DFT results

With r2SCAN, we obtain for Zr₂HfPb₃O₉ [Cmmm] an E_f of -2.75 eV per atom.
With r2SCAN, we obtain for InCu [P4/mmm] (P4/mmm before relaxation) an E_f of 0.13 eV per atom.
With LDA, we obtain for VMnTe₄ [P6̄m2] (remark: doubtful: it includes the strain energy of another functional's geometry) an E_f of -0.17 eV per atom.
Calculations on TaNbP2 [P-6m2] with r²SCAN+rVV10 yield an E_f of -1.08 eV per atom.